First-principles data

Q: What does r2SCAN+rVV10 give for the (1 0 1) face of Sc5Zn4Al (P4/mmm, #123) (6.5 Å film)?
A: The E_vac − EF is 3.63 eV.

Task: estimate the r2SCAN result for the (110) surface of Rh5Pt3 (P4/mmm) (5.7 Å film).
Answer: surface formation energy 2.36 J/m²